DFT results

## AuY2Mg (P4/mmm, no. 123), (110) surface, slab thickness = 7.8 Å
r2SCAN meta-GGA results
work function: 3.57 eV